Simulation summary

A neutral N vacancy (next to 4 In and 2 Sc) in ScInN2 (P-1) (24-atom cell) was studied in LDA, where its computed occupied-unoccupied gap equals 0.000 eV.
Te_Cl in monoclinic Cl₂CoH₄O₂ (No. 12) (doped with 25% tellurium) was studied in PBEsol (remark: doubtful: it relaxed to a cell whose proportions differ from the given one's by over 8%), where its total spin moment ms of the cell equals 3 μ_B and its maximum atom-resolved spin moment equals 1.377 μ_B.